ordered Zr₀.₂₅Ti₀.₇₅Si₂ (C222, orthorhombic), +1.5% biaxial strain in the (001) plane, other dimensions held / PBE / density of states within about 0.4 eV of the Fermi level 0.374 states/eV per atom / energy relative to the unstrained cell 7.324 meV/atom / mean in-plane stress, positive in tension 5.121 GPa
Ga (Cmce, orthorhombic) / LDA / density of states within about 0.4 eV of the Fermi level 0.214 states/eV per atom
ordered Cd₀.₇₅Hg₀.₂₅O (Pm3̄m, cubic) / revPBE / density of states within about 0.4 eV of the Fermi level 0.083 states/eV per atom
Fe3Co2Pt (P4/mmm), -2.25% biaxial strain in the (001) plane, other dimensions held / PBEsol / density of states within about 0.4 eV of the Fermi level 1.085 states/eV per atom / spin polarisation near the Fermi level -34.65 % / largest spin moment on one atom 2.590 μB / mean in-plane stress, positive in tension -9.831 GPa
Fe₃CoNi₈ (P2/m, monoclinic), +3% biaxial strain in the (010) plane / PBEsol / density of states within about 0.4 eV of the Fermi level 0.819 states/eV per atom / spin polarisation near the Fermi level -50.97 % / largest spin moment on one atom 2.808 μB
MnFeNi2 (Pmmm), +2% biaxial strain in the (001) plane, other dimensions held / PBEsol / density of states within about 0.4 eV of the Fermi level 0.952 states/eV per atom / largest spin moment on one atom 2.886 μB / energy relative to the unstrained cell 12.07 meV/atom / mean in-plane stress, positive in tension 8.930 GPa
NbWSe₄ (P3̄m1, trigonal) / PBE+D3(BJ) / density of states within about 0.4 eV of the Fermi level 0.384 states/eV per atom
W3NbSe5Te3 (P3m1) / LDA (remark: doubtful) / density of states within about 0.4 eV of the Fermi level 0.291 states/eV per atom
VCoNiSi₃ (R3m, rhombohedral), +3.6% uniaxial strain along [0001], other dimensions held / r²SCAN / density of states within about 0.4 eV of the Fermi level 0.492 states/eV per atom / energy relative to the unstrained cell 16.62 meV/atom / uniaxial stress, positive in tension 10.91 GPa
TaMo3Te8 (P-6m2) / r²SCAN (remark: doubtful) / density of states within about 0.4 eV of the Fermi level 0.228 states/eV per atom
MoSnO₄ (Cmmm, orthorhombic) / LDA / density of states within about 0.4 eV of the Fermi level 0.538 states/eV per atom / largest spin moment on one atom 0.945 μB
NbW₃S₈ (Imm2, orthorhombic), -3% biaxial strain in the (010) plane / rev-vdW-DF2 / density of states within about 0.4 eV of the Fermi level 0.303 states/eV per atom / energy relative to the unstrained cell 30.73 meV/atom / mean in-plane stress, positive in tension -9.267 GPa